DFT results

Sc2In3AlN6 (space group P31m, no. 157), oxygen at the nitrogen position (O_N) (next to 3 In and 1 Sc), 5.56% O doping / DFT (PBEsol) (remark: doubtful) / optical constant k at λ = 589 nm: 0.062
InNiGe (space group F-43m, no. 216), (110) facet, d_slab = 4.2 Å / HSE06 hybrid DFT / density of states N(E) averaged over approximately E_F ± 0.2 eV: 0.415 states/eV per atom